r2SCAN+rVV10 predicts that the short-circuited Al/PbZr0.5Ti0.5O3/Al heterostructure (tetragonal P4mm film, all layers (001)-oriented) (17 cation planes thick, ending in PbO, ordered alloy, fcc Al strained to fit the film, abrupt single-domain model, at the interface that the polarization points toward) (remark: not checked against measurements; an electrode reconstructed) has an areal density of contacts between oxygen in the film and aluminum in the electrode of 3.1 per nm², a shortest contact distance between film O and electrode Al atoms of 1.85 Å, an average length of interfacial contacts between O atoms of the film and Al atoms of the electrode of 1.85 Å, an areal density of contacts between lead in the film and aluminum in the electrode of 6.3 per nm², a shortest contact distance between film Pb and electrode Al atoms of 2.79 Å and an average length of interfacial contacts between Pb atoms of the film and Al atoms of the electrode of 2.79 Å.
r2SCAN+rVV10 gives a short-circuited Al(111)/ZrO2(111)/Al(111) capacitor with the film in the ferroelectric Pca2_1 phase (6 cation planes thick, fcc Al strained to fit the film, abrupt single-domain model, polarization counted from cubic fluorite, at the interface that the polarization points toward) (remark: not checked against measurements) an areal density of contacts between oxygen in the film and aluminum in the electrode of 6.6 per nm², a shortest contact distance between film O and electrode Al atoms of 1.84 Å, an average length of interfacial contacts between O atoms of the film and Al atoms of the electrode of 1.92 Å, an areal density of contacts between zirconium in the film and aluminum in the electrode of 24.1 per nm², a shortest contact distance between film Zr and electrode Al atoms of 2.98 Å and an average length of interfacial contacts between Zr atoms of the film and Al atoms of the electrode of 3.25 Å.